Simulation summary

## (213) twin interface in C11b-type WSi2
DFT-r2SCAN results
remark: not checked against measurements
work of separation (W_sep): 4.24 J/m2

## TiSi (titanium monosilicide) (Pnma), free-standing (010) nanofilm (thickness 0.91 nm), 5 monolayers, 300 K, transport along [100]
RPBE on rescaled r2SCAN geometries results
remark: not checked against measurements; very sensitive to the Fermi level
ballistic electrical conductance per unit width with a rigid -0.2 eV shift of the Fermi level: 3.52 G₀/nm
ballistic electrical conductance per unit width with a rigid -0.1 eV shift of the Fermi level: 2.99 G₀/nm
ballistic electrical conductance per unit width with a rigid +0.1 eV shift of the Fermi level: 3.30 G₀/nm
ballistic electrical conductance per unit width with a rigid +0.2 eV shift of the Fermi level: 4.46 G₀/nm